DFT results

With PBEsol, we obtain for the (001) surface of InCdBr3 (Pnma) (15.1 Å film) an ionization energy of 5.5 eV.

With PBEsol, we obtain for an isolated sheet of monoclinic CrTa2S5Se (Cm) (2L) a density of states within about 0.2 eV of the Fermi level of 0.414 states/eV per atom, a spin polarisation near the Fermi level of -97.23 % and a largest spin moment on one atom of 2.204 μB.

With HSE06, we obtain for a (1 0 1)-oriented surface of tetragonal Rh4IrNb5 (P4/mmm) (11.2 Å thick) (remark: doubtful: it includes the strain energy of another functional's geometry) a surface energy of 2.6 J/m².

Calculations on a vanadium-on-Ta substitution in tetragonal Rh3Nb2Ta (P4/mmm) (1 in every 4 substituted) with r²SCAN yield a density of states within about 0.4 eV of the Fermi level of 0.806 states/eV per atom.

Calculations on tetragonal CdAg2GeS4 (I-4) with PET-OMat-S (machine-learned potential) yield a volume of 24 Å³ per atom.

Calculations on a neutral Zn vacancy in tetragonal ZnLiRbSe2 (I-4m2) (25-atom host supercell) with LDA (remark: doubtful: the moment doesn't fit the electron count, so bands are partly filled on this k-mesh) yield a calculated widest gap near the Fermi level of 2.048 eV and a calculated gap between filled and empty levels of 0.000 eV.

Calculations on a neutral In vacancy (site 5 of 7) in monoclinic AlIn7P4As4 (Pm) (supercell size: 32 atoms, reference: pure elements) with LDA (remark: doubtful: it includes the strain energy of another functional's geometry) yield a formation energy of 3.8 eV.

With HSE06, we obtain for a (100) film of Ba2OHI (about 12 Å thick (on the ordered crystal's own axes), with Sr for the outermost Ba) an ionization energy of 5.6 eV.